compound, symmetry, case, method, E_surf [J/m²]
LiCrTe2O6, "P3, trigonal", (0001) face, r2SCAN, 0.45
thionyl fluoride, "P21/c, monoclinic", (101) face, r2SCAN+rVV10, 0.15
La6Sr21O26, "Fm-3m, cubic", (100) face, r2SCAN, 0.50
AlCo10Ta10Ge9, "P-4, tetragonal", "(130) face, spin polarisation off", r2SCAN, 2.80
Sc5SiS4, "I4/m, tetragonal", (001) face, r2SCAN, 0.69
AlCrGe, "Fdd2, orthorhombic", (010) face, r2SCAN, 0.99
Ga2MoTi5H2, "P4/mmm, tetragonal", (301) face, r2SCAN, 2.01
K3Pb5ThF17, P1, (001) surface, r2SCAN, 0.38